First-principles data

1. InGaZnO4 in the amorphous phase, O atom (bonded to 4 In; 3.07 Å from the defect) at an O vacancy (charge 0; the missing O was bonded to 1 In, 1 Ga and 2 Zn; nearest metals In at 1.7 Å, Ga at 1.7 Å, Zn at 2.4 Å, Zn at 2.8 Å and In at 3.6 Å): r2SCAN (remark: such values missed their lab check; a learned potential made the glass) C_Q(¹⁷O) -2.29 MHz, electric field gradient asymmetry parameter 0.68